## low-density amorphous InGaZnO4 (4.75 g/cm³), Ga atom (with a share of the trapped electrons; neighbours O at 1.83, 1.88 and 1.93 Å; nearest metal Ga at 2.42 Å; 2.96 Å from the defect) at interstitial H (charge -1; as a hydroxyl; nearest metals Ga at 2.4 Å, Zn at 2.6 Å, In at 2.6 Å, Ga at 3.0 Å and Ga at 3.1 Å)
r2SCAN meta-GGA results
remark: a learned potential made the glass; metals trap two of the electrons, and in HSE06 such forms are almost never as stable as charge +1; includes a lasting rearrangement of the glass
change in atomic-sphere s occupancy Δns (same atom, with the defect minus without): 0.08

## In-Ga-Zn oxide (amorphous, 4:2:3 metal atomic ratio), In atom (with a share of the trapped electrons; neighbours O at 2.13, 2.23, 2.26, 2.26 and 2.31 Å; nearest metal In at 2.75 Å; 2.09 Å from the defect) at an O vacancy holding one H (charge -1; as H on metal; the missing O was bonded to 3 In; nearest metals In at 1.4 Å, In at 2.1 Å, In at 2.3 Å, Zn at 2.9 Å and Zn at 3.3 Å)
r2SCAN meta-GGA results
remark: a learned potential made the glass; it may ionize in a larger cell; metals trap two of the electrons, and in HSE06 such forms are almost never as stable as charge +1
change in atomic-sphere s occupancy Δns (same atom, with the defect minus without): 0.10